Calculated properties

An O atom (bonded to 1 Ga and 2 Zn at 1.80 to 1.93 Å) in amorphous InGaZnO4 (cooled at 270 K/ps) (defect-free, quenched sample 7) was studied in r2SCAN meta-GGA (remark: such values missed their lab check; a learned potential made the glass), where its ¹⁷O QCC (C_Q) equals 5.57 MHz and its quadrupolar asymmetry equals 0.38.